{"compound": "Cu2 In5", "space_group": "I4/mmm, tetragonal", "system": "at p = 8 GPa", "method": "vdW-DF-cx", "V/N [Å3/atom]": 18.9}
{"compound": "Co1 Cu1 Ti2", "space_group": "P4/mmm, tetragonal", "method": "r2SCAN", "V/N [Å3/atom]": 13.5}
{"compound": "GaB3PSb2As", "space_group": "Pm", "method": "LDA", "V/N [Å3/atom]": 16.8}
{"compound": "Co5 Ru1 Ta1 Ti1", "space_group": "Pmm2, orthorhombic", "system": "+2% isotropic strain within the (100) plane", "method": "MACE-MPA-0 (machine-learned potential)", "V/N [Å3/atom]": 12.6}